First-principles data

WC gives the neutral hydrogen interstitial in BaAu$_2$GaAl (I$\bar{4}$m2, no. 119) (cell size N$_{atoms}$ = 25) a density of states within about 0.4 eV of the Fermi level of 0.481 states/eV per atom.
LDA predicts that orthorhombic MnAl$_6$ has a density of states within about 0.4 eV of the Fermi level of 0.327 states/eV per atom.